DFT results

At the r²SCAN+rVV10 level, the band of the Si-O stretch of OH bonded to Si (mixed with the bend of OH bonded to Si; motion of the slab's own bonds; the lower in wavenumber of 2 such; 2 modes per cell) at the reacting site after the step O-HfBr3* + H2O → O-HfBr2(OH)* + HBr (earlier: HfBr4 binds at O-H and loses Br as HBr) on Q³ α-cristobalite SiO$_2$(101) surface (4.9 SiOH nm⁻²) (1.6 nm² per periodic cell) (remark: the product may have lower forms) shows a bond length averaged over the stretching bonds of 1.636 Å, a bond-projected interatomic force constant in Cartesian coordinates of 25.1 eV/Å² and a relative contribution of the named vibration to the band of 58 %.